First-principles data

DFT-PBEsol run on delta-titanium dihydride, (111) surface, 10.2 Å thick layer finished: work function = 4.26 eV
DFT-PBE run on Ag₂NiSn (P4/nmm, no. 129), neutral silver-site vacancy (13-fold site), 32-atom simulation cell finished: density of states within about 0.4 eV of the Fermi level = 0.481 states/eV per atom
DFT-PBE run on NiCdZnSn (P3m1, no. 156), (112̄0) surface, 4.2 Å thick layer (remark: doubtful: it includes the strain energy of another functional's geometry) finished: surface energy = 0.70 J/m2
BLYP run on InI (Cmcm) (remark: doubtful: it includes the strain energy of another functional's geometry) finished: formation energy = -0.51 eV/atom; vs observed: formation enthalpy -116.3 kJ/mol (298 K)
optB88-vdW run on β-Si3N4 (P63/m), (0001) surface, 5.8 Å film (remark: doubtful: it includes the strain energy of another functional's geometry) finished: surface energy = 2.99 J/m2; vs observed: Si3N4 (phase not stated): mean surface energy 1.8 J/m² (clean powder)
HSE06@PBE run on SrBiSbO₆ (P312, no. 149), (112̄0) surface, 8.2 Å thick layer finished: ionization energy = 8.24 eV
DFT-PBEsol run on lithium bismuthate (R3̄c, no. 167), (112̄0) surface, 5.4 Å thick layer finished: ionization energy = 7.01 eV
PBEsol+D3(BJ) run on In2SeS (P3m1), sheet, 3 layers (remark: doubtful) finished: electron affinity = 5.12 eV
PBE+D4 run on Al₂NP (P3m1, no. 156), neutral phosphorus-site vacancy, 36-atom simulation cell finished: net spin moment of the cell = 0.926 μB, largest spin moment on one atom = 0.542 μB
PBE+U run on ZrHf₂GeO₈ (Pmm2, no. 25) finished: hole mass (harmonic mean over directions) = 2.977 m_e
hybrid DFT (HSE06) run on Hg2Mg3S4Se (R3m), (11-20) surface, 8.2 Å film finished: calculated band gap = 2.45 eV
DFT-PBEsol run on Ta₂VMoO₆ (R3, no. 146) finished: largest spin moment on one atom = 1.380 μB